{"formula": "Zn2SnO4 (P4122) with Ga at 3.1×10²¹ cm⁻³ on 12.5% of Zn sites", "case": "uncharged dopants in a regular array, each next to 6 oxygen atoms, r2SCAN lattice as before doping, point symmetry 2 at the dopant, SOC ignored", "xc": "HSE06 on r2SCAN geometries", "remark": "not checked against measurements; another form is close in energy, and other methods may prefer it", "Fermi level position above the CBM [eV]": 2.045}
{"formula": "Hf-doped α-Ga2O3 (R-3c) with 3.12% of the Ga sites substituted (1.3×10²¹ cm⁻³)", "case": "periodic charge-neutral doping, pristine r2SCAN lattice constants, SOC not included", "xc": "LAK on r2SCAN geometries", "remark": "not checked against measurements", "Fermi level position above the CBM [eV]": 1.223}
{"formula": "F-substituted In2O3 (Ia-3, 1.04% of O atoms replaced, dopant density 4.8×10²⁰ cm⁻³)", "case": "periodic charge-neutral doping, pristine r2SCAN lattice constants, SOC not included", "xc": "LAK on r2SCAN geometries", "remark": "not checked against measurements", "E_F − E_C (rigid-band approximation, undoped host at the same electron concentration) [eV]": 0.813, "Fermi-level density of states N(E_F) for the same number of electrons in rigid host bands [per eV per cm³]": 1.1e+21}
{"formula": "As-site-doped BAs (F-43m) with 5.7×10²⁰ S atoms per cm³ (1.56% of that sublattice)", "case": "periodic charge-neutral doping, pristine r2SCAN lattice constants, SOC not included", "xc": "r²SCAN", "remark": "not checked against measurements", "Fermi level position above the CBM [eV]": 0.181}